Simulation summary

- Al2 Ga1 Sb3 (space group Imm2, no. 44): r2SCAN meta-GGA hole effective mass (harmonic mean over directions) 0.157 m₀
- Al1 Ga1 In1 P3 (space group Cm, no. 8), at p = 4 GPa: PBEsol+D3(BJ) hole effective mass (harmonic mean over directions) 0.276 m₀